Calculations on ScInGa2O6 (R3) (1 + 1 superlattice) with PBEsol yield a crystal density of 6.050 g/cc, an average distance from each atom to its closest neighbor of 1.970 angstrom, a cell parameter a of 5.221 angstrom, a c-axis lattice parameter of 13.79 angstrom, a mean nearest-neighbour (NN) distance of indium for a coordination number of 6 of 2.181 angstrom and a mean nearest-neighbour (NN) distance of scandium for a coordination number of 6 of 2.118 angstrom.
Calculations on AlGaPAs (P-4m2) (2 + 2 superlattice) with PBEsol yield a crystal density of 3.912 g/cc, an average distance from each atom to its closest neighbor of 2.394 angstrom, a cell parameter a of 3.936 angstrom, a c-axis lattice parameter of 11.11 angstrom, a mean nearest-neighbour (NN) distance of aluminum for a coordination number of 4 of 2.411 angstrom and a mean nearest-neighbour (NN) distance of gallium for a coordination number of 4 of 2.406 angstrom.